Calculated properties

## NbSe3TeW in #156, under biaxial strain of -3% in the (0001) plane
PBE+D3(BJ) results
strain normal to the (0001) plane: 1.810 %